PBE0-1/3 predicts that NaH3Co2Mo2O10 (C2/m, no. 12) has a calculated widest gap near the Fermi level of 5.919 eV, a calculated gap between filled and empty levels of 5.919 eV and a largest spin moment on one atom of 2.739 μB.